DFT results

| Compound | Space group | Method | Result |
|---|---|---|---|
| FeAlO3 | #12 | a learned potential, on slabs that it relaxed and DFT didn't | area-weighted surface energy of the Wulff shape (MLIP-relaxed slabs, no DFT relaxation) 1.00 J m⁻²; fractional contribution of the dominant facet family to the Wulff surface area, using MLFF-relaxed rather than DFT-relaxed slabs 55 %; equilibrium morphology flatness from MLFF-optimised slabs without DFT re-optimisation 1.19; elongation of the equilibrium crystal shape from slabs relaxed with a machine-learned potential rather than DFT 1.04; Wulff shape sphericity (MLIP-relaxed slabs, no DFT relaxation) 0.84 |
| LiAgB2S4(121) | #82 | DFT-r2SCAN | specific surface energy 0.38 J m⁻² |